DFT results

Task: estimate the r2SCAN result for Ni at the Σ7 (321)[-111] symmetric tilt grain boundary in fcc Cu (one solute atom per 0.96 nm²) (remark: not checked against measurements).
Answer: solute energy at the most stable free-surface site on either side of the fracture, relative to substitutional solution in bulk Cu (negative = segregates) 0.00 eV